| crystal | symmetry | method | average Bader charge of Nb [e] | average Bader charge of Fe [e] | average Bader charge of Co [e] | average Bader charge of Zn [e] |
|---|---|---|---|---|---|---|
| NbFeCoZn | F-43m | r2SCAN | 0.91 | -0.31 | -0.51 | -0.09 |